formula, symmetry, system, functional, remark, result
Al2MgO4 spinel, -, "Sc replacing Mg (Sc_Mg), with the pure elements as reservoirs", rev-vdW-DF2 with HSE06 band edges, not checked against measurements, midgap formation energy -1.18 eV; thermodynamically stable charge state at E_F = E_VBM + E_g/2 1 e
alpha-Bi2Se3, -, "C replacing Se (C_Se), on the 6c site with 3 Bi neighbours at a mean 2.85 Å, with the pure elements as reservoirs", rev-vdW-DF2 with HSE06 band edges, not checked against measurements, midgap formation energy 5.17 eV; thermodynamically stable charge state at E_F = E_VBM + E_g/2 -1 e
inverse spinel SnZn2O4, #91, "Be replacing Zn (Be_Zn), on the 4a site with 6 O neighbours at a mean 2.13 Å, with the pure elements as reservoirs", rev-vdW-DF2 with HSE06 band edges, not checked against measurements, midgap formation energy -1.79 eV; thermodynamically stable charge state at E_F = E_VBM + E_g/2 0.00 e
rhombohedral perovskite AlLaO3, -, "Gd replacing La (Gd_La), with the pure elements as reservoirs", rev-vdW-DF2 with HSE06 band edges, a lower state may be missing; the guest's 4f shell is frozen; not checked against measurements, midgap formation energy 0.27 eV; thermodynamically stable charge state at E_F = E_VBM + E_g/2 0.00 e
MgZnO2, Pmc21, "Re on Mg's site, an ordered alloy, with the pure elements as reservoirs", r²SCAN with HSE06 band edges, an unsure finite-size correction; not checked against measurements, midgap formation energy 5.08 eV; thermodynamically stable charge state at E_F = E_VBM + E_g/2 3 e
ferroelectric LiTaO3, R3c, "interstitial Mo, with the pure elements as reservoirs", HSE, a lower state may be missing; the guest may have taken a host atom's site; a hybrid suits this metal reservoir poorly; not checked against measurements, midgap formation energy -1.22 eV
Al3GaP4, #215, "Zr replacing Ga (Zr_Ga), an ordered alloy, with the pure elements as reservoirs", rev-vdW-DF2 with HSE06 band edges, not checked against measurements, midgap formation energy 0.46 eV; thermodynamically stable charge state at E_F = E_VBM + E_g/2 1 e
Si2CN4, #41, "Zn replacing Si (Zn_Si), with the pure elements as reservoirs", rev-vdW-DF2 with HSE06 band edges, not checked against measurements, midgap formation energy 3.56 eV; thermodynamically stable charge state at E_F = E_VBM + E_g/2 -2 e
Zn4SeS3, #215, "Ti in an interstitial position (Ti_i), an ordered alloy, with the pure elements as reservoirs", rev-vdW-DF2 with HSE06 band edges, a lower state may be missing; not checked against measurements, midgap formation energy 1.63 eV; thermodynamically stable charge state at E_F = E_VBM + E_g/2 2 e
B-Nb2O5, -, "Ni replacing Nb (Ni_Nb), with the pure elements as reservoirs", r²SCAN with HSE06 band edges, not checked against measurements, midgap formation energy 8.80 eV; thermodynamically stable charge state at E_F = E_VBM + E_g/2 -3 e
HfSiO4, #141, "Ag replacing Hf (Ag_Hf), with the pure elements as reservoirs", HSE, a hybrid suits this metal reservoir poorly; not checked against measurements, "midgap formation energy 11.53 eV; thermodynamically stable charge state at E_F = E_VBM + E_g/2 -2 e; E_f(q = +1, E_F = E_VBM) 15.73 eV; E_f(q = 0, E_F = E_VBM) 16.14 eV; E_f(q = -1, E_F = E_VBM) 17.00 eV; E_f(q = -2, E_F = E_VBM) 18.77 eV"
Bi3SbTe6, R-3m, "Se on Te's site, an ordered alloy, on the 3a site with 6 Bi neighbours at a mean 3.26 Å, with the pure elements as reservoirs", HSE, not checked against measurements, "midgap formation energy -0.23 eV; thermodynamically stable charge state at E_F = E_VBM + E_g/2 0.00 e; E_f(q = 0, E_F = E_VBM) -0.23 eV"
As2Se3, #12, "Sc replacing As (Sc_As), on the 4i site with 6 Se neighbours at a mean 2.68 Å, with the pure elements as reservoirs", r²SCAN+rVV10 with HSE06 band edges, not checked against measurements, midgap formation energy -4.59 eV; thermodynamically stable charge state at E_F = E_VBM + E_g/2 0.00 e
Al7BN8, #8, "Sc replacing B (Sc_B), an ordered alloy, with the pure elements as reservoirs", r²SCAN with HSE06 band edges, not converged with the cell's size; not checked against measurements, midgap formation energy -3.16 eV; thermodynamically stable charge state at E_F = E_VBM + E_g/2 0.00 e
cristobalite-like GeSe2, #122, "Ni in an interstitial position (Ni_i), with the pure elements as reservoirs", HSE, a lower state may be missing; a hybrid suits this metal reservoir poorly; not checked against measurements, "midgap formation energy -0.23 eV; thermodynamically stable charge state at E_F = E_VBM + E_g/2 1 e; E_f(q = +2, E_F = E_VBM) -1.67 eV; E_f(q = +1, E_F = E_VBM) -1.45 eV; E_f(q = -1, E_F = E_VBM) 2.49 eV"
Al4Sb3As, P-43m, "interstitial Pt, an ordered alloy, with the pure elements as reservoirs", r²SCAN+rVV10 with HSE06 band edges, a lower state may be missing; not checked against measurements, midgap formation energy 0.72 eV; thermodynamically stable charge state at E_F = E_VBM + E_g/2 0.00 e